Calculated properties

Formula & Space group & Theory & Density of states within about 0.2 eV of the Fermi energy [states/eV per atom] & ⟨vF⟩ [10⁵ m/s] \\
\hline
Sb & Fm-3m, #225 & DFT-LDA & 0.687 & 14.03 \\